Computed values

CHfSiW [R3m] was studied in MACE-MPA-0 (machine-learned potential), where its volume equals 14.0 Å³ per atom.

Within PET-MAD-S 1.6 (machine-learned potential), stannite CZGS [I-42m] is found to have a formation energy of -0.59 eV per atom.

GaO3Sc [P6_3/mmc] was studied in MACE-MPA-0+D3(BJ) (machine-learned potential), where its volume equals 11.2 Å³ per atom.

NbO5Ta [Pmm2] (ε = +1% along [001], all other strain components zero) was studied in SevenNet-0+D3(BJ) (machine-learned potential) (remark: doubtful), where its energy relative to the unstrained cell equals 1.506 meV/atom and its uniaxial stress, positive in tension equals 3.715 GPa.

Within AM05, HfO6Pb2Zr [R3m] is found to have a volume of 14.4 Å³ per atom.

GaIn2N4Y [Pm] (pressure: 1.5 GPa) was studied in optB88-vdW, where its hole mass (harmonic mean over directions) equals 2.041 m_e.

Within GLLB-SC, zirconium nitride fluoride [F-43m] (uniaxially strained by +1% along [001]) is found to have a calculated smallest direct gap of 6.192 eV.

4H-SiC [P63mc] (-1.2% biaxial strain in the (0001) plane) was studied in GFN1-xTB (tight binding), where its mean electron effective mass equals 0.53 electron masses. In experiments on unstrained SiC (4H, P63mc), the electron mass is 0.4 m_e (per valley with 3 valleys, used for Richardson constant on (0001)).

Within DFT-PBEsol, perovskite CMgNi3 is found to have a lattice constant a of 3.774 Å, a density of 6.562 g/cm³ and a mean distance to the nearest neighbour of 2.043 Å. Experiment gives CMgNi3 (Pm-3m) a = 3.811 Å (cubic antiperovskite).

Within HSE06@PBE, ordered Ga0.5Al0.5N [Pm] (+1.5% (100) biaxial strain, out-of-plane dimension fixed) is found to have a calculated smallest direct gap of 3.216 eV.

Within MACE-MPA-0 (machine-learned potential), CoRuSi2 [P4/mmm] is found to have a shear modulus (Hill average) of 88.17 GPa, a Young's modulus (Hill average) of 238.0 GPa, an elastic constant C11 of 392.5 GPa, an elastic constant C12 of 190.6 GPa, an elastic constant C13 of 195.4 GPa and an elastic constant C33 of 429.4 GPa.

β-silicon nitride ((10-10) in-plane biaxial strain of -1.5%) was studied in GFN1-xTB (tight binding), where its hole mass (harmonic mean over directions) equals 1.718 m_e, its energy relative to the unstrained cell equals 5.618 meV/atom and its mean in-plane stress, positive in tension equals -5.367 GPa.

Within PET-MAD-S 1.6 (machine-learned potential), half-Heusler GePtTi ((111) in-plane biaxial strain of +0.5%) is found to have a lowest optical phonon at the zone centre (negative if imaginary) of 204.2 cm⁻¹.

Within DFT-PBEsol, InO3Sc [R32] (uniaxially strained by +0.8% along [11-20]) is found to have a calculated smallest direct gap of 3.039 eV.

La2ScAlO6 [P4/mmm] was studied in DFT-PBEsol, where its mean electron effective mass equals 0.56 electron masses.

Within DFT-PBE, aluminium niobate [I-4m2] is found to have a hole mass (harmonic mean over directions) of 2.554 m_e.